According to HISS, interstitial H in amorphous In-Ga-Zn oxide (In:Ga:Zn = 2:1:1) (171-atom sample no. 8, Fermi level at the conduction band minimum, against ½H2) (remark: a learned potential made the glass; not checked against measurements; includes a lasting rearrangement of the glass) has a lowest formation energy over all sites for a hydroxyl next to two trapped electrons at charge -1 of -0.28 eV.

According to HSE06 (relaxed in HSE06), H_i in amorphous InGaZnO₄ (168-atom sample no. 8, Fermi level at the conduction band minimum, against ½H2) (remark: a learned potential made the glass; not checked against measurements) has a minimum formation energy among the sites for charge +1 of -1.00 eV, a minimum E_form over sites (q = -1, non-hydride structures omitted at q = -1) of 0.67 eV and a lowest formation energy over all sites for a hydroxyl next to two trapped electrons at charge -1 of 0.23 eV.